According to harmonic transition-state theory on RPBE//rev-vdW-DF2, *CH3CH2I → *CH2CH2I + *H on Rh(111) predosed with chlorine to 6.0 atoms nm⁻² (supercell area of 1.01 nm²) has a log10 of the forward rate constant in s⁻¹ at 200 °C of -4.5, a log10 of the forward rate constant in s⁻¹ at 300 °C of -1.7, a log10 of the forward rate constant in s⁻¹ at 400 °C of 0.3 and a log10 of the site-normalized backward rate constant in s⁻¹ at unit coverages, 300 °C of 9.1.
According to harmonic transition-state theory on r2SCAN+rVV10//rev-vdW-DF2, the reaction AlH2(dmap)* → AlH2* + dmap* on Al/Cu-terminated θ-CuAl2(101) (dmap: 1-dimethylamino-2-propoxide) (remark: the same calculation in rev-vdW-DF2 missed its lab check on barriers; a bond is so stretched that an adsorbate may be little more than its pieces; the barrier may be far too high, as the path may not begin at the reactant's lowest pose; DFT didn't follow the whole path) has a log10 of the forward rate constant in s⁻¹ at 200 °C of 0.3, a log10 of the forward rate constant in s⁻¹ at 300 °C of 2.5 and a log10 of the forward rate constant in s⁻¹ at 400 °C of 4.1.
According to harmonic transition-state theory on optB88-vdW//rev-vdW-DF2, the reaction Ir(EtCp)(cod)* → Ir(cod)* + (EtCp)* on Ir(111) precovered with 5.6 CO per nm² (1.61 nm² cell, cod: 1,5-cyclooctadiene) (remark: the same calculation in rev-vdW-DF2 missed its lab check on clean surfaces' barriers; the barrier may be too high, as the path starts above the reactants' lowest state; DFT didn't follow the whole path; may be too fast, as any rise to the separated fragments isn't counted) has a log10 of the forward rate constant in s⁻¹ at 200 °C of -1.7, a log10 of the forward rate constant in s⁻¹ at 300 °C of 0.8 and a log10 of the forward rate constant in s⁻¹ at 400 °C of 2.5.
According to harmonic transition-state theory on r2SCAN+rVV10//rev-vdW-DF2, the surface reaction MoO2F2_ads → MoOF2_ads + O_ads on Mo(110) with 10.7 × 10¹⁴ cm⁻² of preadsorbed O (supercell area of 1.12 nm²) (remark: the same calculation in rev-vdW-DF2 missed its lab check on clean surfaces' barriers; the layer rearranges into a higher form than its reference, and a lower one may exist; the layer has a lower arrangement that the search missed; the barrier may be far too high, as the path may not begin at the reactant's lowest pose) has a log10 of the forward rate constant in s⁻¹ at 200 °C of 2.7, a log10 of the forward rate constant in s⁻¹ at 300 °C of 4.4 and a log10 of the forward rate constant in s⁻¹ at 400 °C of 5.7.